| Crystal | Space group | Case | Method | Remark | Result |
|---|---|---|---|---|---|
| TiNb₄C₄ | I4/m | Si on the C site, 1 of 16 replaced | r2SCAN meta-GGA | - | near-Fermi-level density of states (DOS, window half-width ≈ 0.4 eV) 0.412 states/eV per atom |
| Fe3Pt4PdNi4 | Pm | - | DFT (PBEsol) | - | near-Fermi-level density of states (DOS, window half-width ≈ 0.4 eV) 0.968 states/eV per atom; spin polarization near the Fermi level -52.27 %; maximum atom-resolved spin moment 3.120 μB |
| Hf4Bi2AsP | P-3m1 | neutral Hf vacancy (next to 3 P), 32-atom cell | LAK | - | near-Fermi-level density of states (DOS, window half-width ≈ 0.4 eV) 0.414 states/eV per atom |
| VIr₆Rh | P4/mmm | - | HISS | - | near-Fermi-level density of states (DOS, window half-width ≈ 0.4 eV) 0.627 states/eV per atom |
| Rh₂CuSi | P4/mmm | Ga on the Si site, 1 of 8 replaced | HSEsol | - | near-Fermi-level density of states (DOS, window half-width ≈ 0.4 eV) 0.301 states/eV per atom |
| Ti₅Ta₅Si₆ | Amm2 | - | r2SCAN meta-GGA | - | near-Fermi-level density of states (DOS, window half-width ≈ 0.4 eV) 0.664 states/eV per atom |
| YZn₂Al₂ | I4/mmm | In on the Al site, In doping level: 25% | GAM | - | near-Fermi-level density of states (DOS, window half-width ≈ 0.4 eV) 0.264 states/eV per atom |
| Ag₂Ga₃Al₆ | R3̄m | - | r2SCAN meta-GGA | - | near-Fermi-level density of states (DOS, window half-width ≈ 0.4 eV) 0.331 states/eV per atom |
| Y₂Cu₃Ga₂ | C2/m | - | WC | - | near-Fermi-level density of states (DOS, window half-width ≈ 0.4 eV) 0.546 states/eV per atom |
| MgTaRh₂ | I4/mmm | - | BEEF-vdW | - | near-Fermi-level density of states (DOS, window half-width ≈ 0.4 eV) 0.475 states/eV per atom |
| BaPtAl6 | P4/mmm | neutral Pt interstitial, 32-atom cell | HSE06 hybrid DFT | - | near-Fermi-level density of states (DOS, window half-width ≈ 0.4 eV) 0.234 states/eV per atom |
| Ni₉SiSb₂ | P4/mmm | - | r2SCAN meta-GGA | - | near-Fermi-level density of states (DOS, window half-width ≈ 0.4 eV) 0.681 states/eV per atom |
| Mg2AuAg | P4/mmm | neutral Au vacancy, 32-atom cell | optB88-vdW | - | near-Fermi-level density of states (DOS, window half-width ≈ 0.4 eV) 0.272 states/eV per atom |
| Al3NiPt | P3m1 | - | DFT-LDA | - | near-Fermi-level density of states (DOS, window half-width ≈ 0.4 eV) 0.238 states/eV per atom |
| Sc₂CuSe | P2₁/m | N on the Se site, 1 of 8 replaced | DFT (PBEsol) | doubtful: it relaxed to a cell whose proportions differ from the given one's by over 8% | near-Fermi-level density of states (DOS, window half-width ≈ 0.4 eV) 0.679 states/eV per atom |
| Co₄InS₈ | F4̄3m | neutral antisite Co on the S sublattice (3-fold site), 26 atoms/cell | r2SCAN meta-GGA | - | near-Fermi-level density of states (DOS, window half-width ≈ 0.4 eV) 0.557 states/eV per atom; spin polarization near the Fermi level -7.11 %; total spin magnetic moment of the cell 2.249 μB; maximum atom-resolved spin moment 2.058 μB |
| Mn₃AuN | Pm3̄m | neutral interstitial B, 35 atoms/cell | DFT (PBEsol) | not the ground state | near-Fermi-level density of states (DOS, window half-width ≈ 0.4 eV) 0.762 states/eV per atom; spin polarization near the Fermi level -6.97 %; total spin magnetic moment of the cell 62.32 μB; maximum atom-resolved spin moment 2.880 μB |
| Ca₂Pt₃NiGe₄ | C222 | Sn on the Ge site (site 2 of 3), 1 of 12 replaced | r2SCAN meta-GGA | - | near-Fermi-level density of states (DOS, window half-width ≈ 0.4 eV) 0.482 states/eV per atom |
| CuAl2-type Ta₂Ni | - | In on the Ta site, 1 of 16 replaced | HSE06 hybrid DFT | - | near-Fermi-level density of states (DOS, window half-width ≈ 0.4 eV) 0.646 states/eV per atom |
| Al₄Hf₂NbC₆ | R3̄m | - | HSE06 hybrid DFT | - | near-Fermi-level density of states (DOS, window half-width ≈ 0.4 eV) 0.139 states/eV per atom |
| Au₄GeSb₃ | Pm3̄m | - | v2-sregTM | - | near-Fermi-level density of states (DOS, window half-width ≈ 0.4 eV) 0.446 states/eV per atom |
| Y₂PtAl₆Ge₄ | R3̄m | neutral vacancy on the Pt sublattice, 52 atoms/cell | HSE06 hybrid DFT | - | near-Fermi-level density of states (DOS, window half-width ≈ 0.4 eV) 0.205 states/eV per atom |
| UAu₂Sn | R3̄m | As on the Sn site, 1 of 8 replaced | r2SCAN meta-GGA | doubtful: the cells may be in different spin or electronic states, so their differences needn't come from the stated change | near-Fermi-level density of states (DOS, window half-width ≈ 0.4 eV) 0.596 states/eV per atom; maximum atom-resolved spin moment 2.544 μB |
| Sc3GeN2 | P63/mmc | O substituting for N, 1 in 12 | HSE03 | - | near-Fermi-level density of states (DOS, window half-width ≈ 0.4 eV) 0.195 states/eV per atom |
| TaCr₂ | Fd3̄m | Cd on the Ta site, 1 of 8 replaced | GAM | - | near-Fermi-level density of states (DOS, window half-width ≈ 0.4 eV) 0.879 states/eV per atom |
| U₄Re₇Si₆ | Im3̄m | - | HSE06 hybrid DFT | - | near-Fermi-level density of states (DOS, window half-width ≈ 0.4 eV) 0.494 states/eV per atom |
| Sc₄CoCu₃ | P4/mmm | Au on the Cu site (site 1 of 2), 1 of 12 replaced | r2SCAN meta-GGA | - | near-Fermi-level density of states (DOS, window half-width ≈ 0.4 eV) 0.661 states/eV per atom; spin polarization near the Fermi level 2.94 %; maximum atom-resolved spin moment 1.308 μB |
| Nb₂Ni₃Al | P6₃/mmc | - | r2SCAN meta-GGA | - | near-Fermi-level density of states (DOS, window half-width ≈ 0.4 eV) 1.228 states/eV per atom; modulus of rigidity (Hill average) 99.52 GPa; E_Hill 256.8 GPa; C11 356.1 GPa; C12 127.9 GPa; C13 125.6 GPa |
| Ta₂Pd₄Ag₃ | C2/m | - | r2SCAN meta-GGA | - | near-Fermi-level density of states (DOS, window half-width ≈ 0.4 eV) 0.385 states/eV per atom |
| Y₆RuO₁₂ | R3̄ | - | vdW-DF2 | - | near-Fermi-level density of states (DOS, window half-width ≈ 0.4 eV) 0.260 states/eV per atom; spin polarization near the Fermi level 76.67 %; maximum atom-resolved spin moment 1.360 μB |
| CuZn₈ | I4/mmm | Ga on the Zn site (next to 2 Cu and 10 Zn), 1 of 24 replaced | HSE06 hybrid DFT | - | near-Fermi-level density of states (DOS, window half-width ≈ 0.4 eV) 0.281 states/eV per atom |
| AlB2-type zirconium boride | - | Co on the Zr site, 1 of 8 replaced | r²SCAN+rVV10 | - | near-Fermi-level density of states (DOS, window half-width ≈ 0.4 eV) 0.168 states/eV per atom; spin polarization near the Fermi level -17.93 %; total spin magnetic moment of the cell 2.735 μB; maximum atom-resolved spin moment 2.138 μB |